Computed values

## Cd₂MgS₂Te [I4̄m2, tetragonal]
SevenNet-l3i5 (machine-learned potential) results
mean atomic volume: 28 Å3/atom

## Al₂In₂ScZr₃ [I4mm, tetragonal]
DFT (r2SCAN) results
calculated density: 6.080 g/cm³
mean NN distance: 2.987 Å
lattice parameter a: 4.343 Å
lattice parameter c: 17.44 Å
average distance from Zr to its 12 nearest neighbors: 3.078 Å
average distance from Sc to its 12 nearest neighbors: 3.073 Å

## ordered Ba₀.₅Sr₀.₅I₂ [R3̄m, rhombohedral]
DFT-LDA results
calculated electronic band gap: 3.1 eV

## Ca3Ga2O6 [I4/mmm]
MS-PBEl results
electron effective mass m*: 0.35 mₑ

## ordered Ba₀.₅Sr₀.₅ZnSi [P3̄m1, trigonal]
DFT (r2SCAN) results
density of states within about 0.2 eV of the Fermi energy: 0.230 states/eV per atom

## ordered Mg₀.₂₅Cd₀.₂₅Zn₀.₅Te₀.₂₅Se₀.₇₅ [Cm, monoclinic]
DFT (PBEsol) results
remark: without LO-TO splitting
maximum zone-center phonon frequency (no LO-TO splitting): 293 1/cm

## Rb2KTeH [P4/mmm]
SG4 results
remark: without LO-TO splitting
maximum zone-center phonon frequency (no LO-TO splitting): 677 1/cm

## HfLaMg₆ [P4/mmm, tetragonal]
DFT (PBEsol) results
enthalpy of formation: 0.1 eV per atom

## CsKRb2Mg4P4 [I4mm], +2% biaxial strain in the (100) plane, other dimensions held
DFT (PBEsol) results
remark: without LO-TO splitting
maximum zone-center phonon frequency (no LO-TO splitting): 326 1/cm

## Li2AgAuSnS4 [I222]
hybrid DFT (HSE06) results
calculated minimum direct band gap: 2.013 eV

## AuBaLaTe₃ [P2₁/m, monoclinic]
PET-OMAD-S (machine-learned potential) results
remark: without LO-TO splitting
maximum zone-center phonon frequency (no LO-TO splitting): 148 1/cm

## Co₅FeTe₆ [R3̄, rhombohedral]
PET-OMat-S (machine-learned potential) results
polycrystalline shear wave velocity: 2.391 km/s
ΘD (elastic): 305.6 K

## ordered In₀.₂Ga₀.₈P₀.₆As₀.₄ [I4̄m2, tetragonal]
DFT-LDA results
calculated minimum direct band gap: 0.762 eV

## B₂Se₄Sn [I422, tetragonal]
DFT (r2SCAN) results
remark: without LO-TO splitting
maximum zone-center phonon frequency (no LO-TO splitting): 704 1/cm

## Al₃As₂P [P3m1, trigonal]
GFN1-xTB (tight binding) results
K0: 68 GPa

## Co₆Ga₂Sc₃Ti [Immm, orthorhombic]
DFT (PBEsol) results
density of states within about 0.4 eV of the Fermi energy: 0.573 states/eV per atom
GH: 69.87 GPa
VRH Young's modulus: 183.5 GPa
largest normal-mode wavenumber at the simulation cell's Brillouin-zone center: 338.9 1/cm
E_mix (ref. ScTiCo₂ and ScGaCo₂, both Fm3̄m): -1.825 meV/atom
ν (Hill average): 0.313